Zr$_3$WRe$_5$ [R$\bar{3}$]; r²SCAN; density 14.57 g/cm³; signed distance to the hull of all other phases (positive above) 5 meV/atom; cohesive energy 7.34 eV atom⁻¹; DOS at E$_F$ 0.83 per eV per atom
Na2GeO3 [C2/m]; r²SCAN; density 4.43 g/cm³; signed distance to the hull of all other phases (positive above) 66 meV/atom; cohesive energy 4.31 eV atom⁻¹ [experiment: Na2GeO3 (Cmc21): density = 3.31 g/cm³ (295 K)]